Calculated properties

Ge7Si3 (space group R3m) / Tersoff (force field) / stiffness matrix element C44 52.25 GPa / Poisson's ratio ν_H in the Hill approximation 0.218 / empirically predicted hardness H_V 8.605 GPa / longitudinal wave velocity of the polycrystalline aggregate 5.914 km/s / polycrystalline transverse sound velocity 3.553 km/s / Debye temperature derived from elastic moduli 418.8 K
Ti2Pt2GeSi (space group P-4m2), (001) in-plane biaxial strain of +0.75% / GGA-PBEsol / softest optical mode frequency at q = 0 (negative if unstable) 112.5 1/cm